First-principles data

Compound & Space group & Theory & Result \\
\hline
monoclinic BeP$_{2}$O$_{6}$ & No. 5 & HSE06 hybrid DFT & calculated VBM–CBM gap 7.80 eV \\
orthorhombic Na$_{3}$Sm$_{2}$(BO$_{3}$)$_{3}$ & No. 46 & r2SCAN meta-GGA & hydrostatic piezoelectric strain constant 2.5 pC/N; algebraically smallest principal piezoelectric strain constant under a polar-axis field -1.8 pC/N; maximum shear-mode piezoelectric charge coefficient 35.8 pC/N; max. thickness-shear k² 19.1 % \\